formula & space group & system & theory & remark & result \\
\hline
CsCl-type ruthenium monosilicide & - & (1 1 0) face, 10.3 Å thick film & PBEsol & - & density of states within about 0.2 eV of the Fermi level 0.348 states/eV per atom \\
FeO$_{6}$RuSr$_{2}$ & Fm$\bar{3}$m, #225 & substitutional Ga on the Fe site, on 1 of 4 sublattice sites & PBE & not the ground state & largest spin moment on one atom 3.549 μB \\